Simulation summary

- orthorhombic Ba2CuO3 (No. 71): r²SCAN+U compression modulus 91 GPa
- trigonal NiCuAl3 (No. 164): DFT (r2SCAN) compression modulus 132 GPa
- orthorhombic Ti11MoRe2Os2B16 (No. 25): DFT (r2SCAN) compression modulus 269 GPa
- orthorhombic Hg4InGa7O16 (No. 26): r²SCAN+rVV10 compression modulus 109 GPa